At the RPBE level, an isolated Co adatom on the single-layer Cu0.75Co0.25/Cu(100) surface alloy (remark: the same calculation in r2SCAN+rVV10 missed its lab check on metal adatoms; the added element's arrangement is assumed) shows an adsorption energy from the free atom (negative if bound) of -3.040 eV.